- the aqueous cleavage of the Ge-Ge bond of GeH2(GeH3)-GeH3 (a cluster model of germanium) by HF, 4 further explicit waters, etchant at 1 mol/L, direct path with no adduct: ωB97M-V/C-PCM//B3LYP-D4 (remark: this method missed its lab check; the change with temperature is unreliable; a structure keeps a stray imaginary mode; ωB97M-V's barriers for Ge and SiGe are far above those from measured etch rates) lg(k/s⁻¹) per bond from Eyring theory at 80 °C and c(etchant) = 1 mol/L -12.4
- rupture of the In–As bond of In(OH)$_2$(H$_2$O)-AsH$_2$ (a molecular model of InAs) on attack by acetic acid in water, 3 additional explicit waters, etchant concentration 1 mol/L, via initial coordination of the entering group to the metal: ωB97M-V/SMD//B3LYP-D4 (remark: this method missed its lab check; the change with temperature is unreliable; the metal has fewer neighbors than in many solids, so may react far more easily than its film; the metal may hold too few waters; ωB97M-V's barriers on metals are below measured ones) lg(k/s⁻¹) per bond from Eyring theory at 80 °C and c(etchant) = 1 mol/L -2.6
- the aqueous cleavage of the Si-Cl bond of Si(SiH3)3-Cl (a cluster model of silicon after a halogen's etch) by acid hydrolysis with H3O⁺, 1 further explicit water, etchant at 1 mol/L, direct path with no adduct: DLPNO-CCSD(T)/CBS//B3LYP-D4 plus ωB97M-V/SMD solvation (remark: this method missed its lab check; the change with temperature is unreliable; rough, as its top isn't a saddle; with so few waters the barrier may be far off) lg(k/s⁻¹) per bond from Eyring theory at 80 °C and c(etchant) = 1 mol/L -6.6, lg(k/s⁻¹) per bond from Eyring theory at 160 °C and c(etchant) = 1 mol/L -4.4
- reaction of the OH⁻ anion with Ge(SiH$_3$)(OH)$_2$–SiH$_3$ (model compound for SiGe) that cleaves the Ge–Si linkage in water, 1 M etchant, 4 more waters treated explicitly, associative channel: LC-ωPBE-D3(BJ)/SMD//B3LYP-D4 (remark: this method missed its lab check; the change with temperature is unreliable; ωB97M-V's barriers for Ge and SiGe are far above those from measured etch rates) lg(k/s⁻¹) per bond from Eyring theory at 80 °C and c(etchant) = 1 mol/L -1.9
- HF$_2$⁻-induced rupture of the Si–C bond of SiF$_3$-C(SiH$_3$)$_3$ (a molecular model of SiC or SiCO) in aqueous media, 1 M etchant, 3 more waters treated explicitly, associative channel: LC-ωPBE-D3(BJ)/SMD//B3LYP-D4 (remark: this method missed its lab check; the change with temperature is unreliable; rough, as its top isn't a saddle) lg(k/s⁻¹) per bond from Eyring theory at 80 °C and c(etchant) = 1 mol/L -3.7
- reaction in which H$_2$O$_2$ keeps its own O–O bond while splitting the Al–O bond of Al(OH)$_2$(H$_2$O)–OSi(OH)$_3$ (a cluster model of aluminum silicate) in water, 3 additional explicit waters, etchant concentration 1 mol/L, via initial coordination of the entering group to the metal: PBE0-D3(BJ)/SMD//B3LYP-D4 (remark: this method missed its lab check; the change with temperature is unreliable; the metal has fewer neighbors than in many solids, so may react far more easily than its film; the metal may hold too few waters; ωB97M-V's barriers on metals are below measured ones; forms with a further bridge, which can be much lower, were left out) lg(k/s⁻¹) per bond from Eyring theory at 80 °C and c(etchant) = 1 mol/L 4.5
- SiH(SiH$_3$)F-SiH$_3$ + H$_2$O$_2$ + F⁻ in water, oxidation at the Si-Si bond (cluster model of silicon), 3 more explicit waters, c(etchant) = 1 mol/L, etchant preassembled, oxidation in multiple steps: PBE0-D3(BJ)/SMD//B3LYP-D4 (remark: this method missed its lab check; the change with temperature is unreliable) log10 of the Eyring rate constant per bond (s⁻¹) at 80 °C and 1 M preassociated etchant 5.7
- Si-O bond-breaking step in the aqueous etch of Si(CH$_3$)$_2$(OH)-OSiH$_3$ (low-k organosilicate glass cluster model) by two HF, 3 additional explicit water molecules, 1 M preassociated etchant, associative pathway: r²SCAN-D4/SMD//B3LYP-D4 (remark: this method missed its lab check; the change with temperature is unreliable) log10 of the Eyring rate constant per bond (s⁻¹) at 80 °C and 1 M preassociated etchant 0.8
- breaking of the Si-O bond in a cluster model of SiO$_2$, Si(OH)$_3$-OSi(OH)$_3$, by H$_3$PO$_4$ with H$_3$O⁺ participation in the aqueous phase, 3 additional explicit water molecules, 1 M preassociated etchant, associative pathway: LC-ωPBE-D3(BJ)/SMD//B3LYP-D4 (remark: this method missed its lab check; the change with temperature is unreliable) log10 of the Eyring rate constant per bond (s⁻¹) at 80 °C and 1 M preassociated etchant 0.7, log10 of the Eyring rate constant per bond (s⁻¹) at 160 °C and 1 M preassociated etchant 0.5
- aqueous Si-O scission with H$_3$PO$_4$ as the etching species (Si(OH)F$_2$-OSiH$_3$ cluster for SiO$_2$), 1 M etchant, 4 more waters treated explicitly, associative channel: PBE0-D3(BJ)/SMD//B3LYP-D4 (remark: this method missed its lab check; the change with temperature is unreliable) lg(k/s⁻¹) per bond from Eyring theory at 80 °C and c(etchant) = 1 mol/L 3.9, lg(k/s⁻¹) per bond from Eyring theory at 160 °C and c(etchant) = 1 mol/L 3.8
- aqueous cleavage of the Si-O bond of Si(SiH3)3-OH (a cluster model of silicon) by OH⁻, 1 M etchant, 3 more waters treated explicitly, associative channel: DLPNO-CCSD(T)/CBS//B3LYP-D4 plus ωB97M-V/SMD solvation (remark: this method missed its lab check; the change with temperature is unreliable) lg(k/s⁻¹) per bond from Eyring theory at 80 °C and c(etchant) = 1 mol/L 3.1
- the aqueous cleavage of the Ge-Ge bond of Ge(OH)2-Ge on an edge of a ten-atom cage cut from germanium and capped with H, as on a (100) face (a cluster model of germanium) by HF2⁻, 3 further explicit waters, etchant at 1 mol/L, associative path: LC-ωPBE-D3(BJ)/SMD//B3LYP-D4 (remark: this method missed its lab check; the change with temperature is unreliable; ωB97M-V's barriers for Ge and SiGe are far above those from measured etch rates) lg(k/s⁻¹) per bond from Eyring theory at 80 °C and c(etchant) = 1 mol/L -8.5
- Ge–Ge bond scission by NH$_2$O⁻ in water for the germanium model cluster GeH(GeH$_3$)$_2$–GeH$_3$, 3 more waters included explicitly, 1 mol dm⁻³ etchant, proceeds directly with no adduct: r²SCAN-D4/SMD//B3LYP-D4 (remark: this method missed its lab check; the change with temperature is unreliable; ωB97M-V's barriers for Ge and SiGe are far above those from measured etch rates) lg(k/s⁻¹) per bond from Eyring theory at 80 °C and c(etchant) = 1 mol/L -6.1
- acid hydrolysis of the Si–Br bond in Si(SiH$_3$)$_3$–Br (a cluster model of halogen-etched silicon) by H$_3$O⁺ in aqueous solution, no additional explicit waters, 1 M etchant, direct pathway without adduct formation: ωB97M-V/C-PCM//B3LYP-D4 (remark: this method missed its lab check; the change with temperature is unreliable; with so few waters the barrier may be far off) lg(k/s⁻¹) per bond from Eyring theory at 80 °C and c(etchant) = 1 mol/L -16.0, lg(k/s⁻¹) per bond from Eyring theory at 160 °C and c(etchant) = 1 mol/L -11.9
- breaking of the Si-Ge bond in a cluster model of SiGe, Si(GeH$_3$)$_2$(OH)-GeH$_3$, by HF with H$_3$O⁺ participation in the aqueous phase, 3 additional explicit water molecules, 1 M preassociated etchant, associative pathway: r²SCAN-D4/SMD//B3LYP-D4 (remark: this method missed its lab check; the change with temperature is unreliable; ωB97M-V's barriers for Ge and SiGe are far above those from measured etch rates) log10 of the Eyring rate constant per bond (s⁻¹) at 80 °C and 1 M preassociated etchant -5.0
- breaking of the Sc-N bond in a cluster model of ScN, ScCl$_2$(H$_2$O)-NHSc(OH)$_2$(H$_2$O), by HF with H$_3$O⁺ participation in the aqueous phase, 3 additional explicit water molecules, 1 M preassociated etchant, incoming ligand binds to the metal first: r²SCAN-D4/SMD//B3LYP-D4 (remark: this method missed its lab check; the change with temperature is unreliable; a structure keeps a stray imaginary mode; rough, as its top isn't a saddle; the metal has fewer neighbors than in many solids, so may react far more easily than its film; the metal may hold too few waters; ωB97M-V's barriers on metals are below measured ones; forms with a further bridge, which can be much lower, were left out) log10 of the Eyring rate constant per bond (s⁻¹) at 80 °C and 1 M preassociated etchant 3.7